Formula  Space group  System  Theory  Remark  Result  expt.
HgVO3  P-1  sheet, 2 layers  r2SCAN+rVV10  -  EA 5.55 eV  -
ZnCd2MgO4  #8  neutral Zn vacancy (V_{Zn}) (site 1 of 2), 32-atom cell, from the pure elements  PET-OMat-S (machine-learned potential)  -  energy of formation 5.29 eV  -
yttrium platinum borocarbide  #139  substitutional N on the C site (N_{C}), 20% N  r2SCAN meta-GGA  -  a-axis lattice constant 3.779 angstrom; unit-cell edge length c 10.75 angstrom; average distance from the dopant site to its 2 nearest neighbors 1.413 angstrom; change in average atomic volume -0.364 %  -
IrMoNbZr  #216  neutral Nb on the Zr site (Nb_{Zr}), 32-atom cell  HLE17  -  mean density of states in a window of roughly ±0.4 eV centred on E_F 0.728 states/eV per atom  -
ScIn2N3  P3m1  (11-20) surface, 5.2 Å film  DFT (PBEsol)  -  surface energy per unit area 1.56 J m⁻²  -
KGeF2Cl  P21/m  -  optB88-vdW  doubtful  hole effective mass (harmonic mean over directions) 0.883 m0  -
Pt3Cu2Al3  P4mm  neutral Al vacancy (next to 4 Al, 4 Cu and 4 Pt), 32-atom cell  TM  -  mean density of states in a window of roughly ±0.4 eV centred on E_F 0.394 states/eV per atom  -
ZnTe  P6422  Ta substituting for Zn, 1 in 12  DD-r2SCANH  -  calculated maximum bandgap in the neighbourhood of the Fermi energy 0.709 eV; calculated energy separation between the highest filled and lowest empty states 0.709 eV; total spin magnetic moment of the cell 3 μ_B; largest atomic spin magnetic moment 1.841 μ_B  undoped ZnTe (phase not stated): band gap = 2.26 eV (300 K, direct; zincblende and wurtzite not distinguished)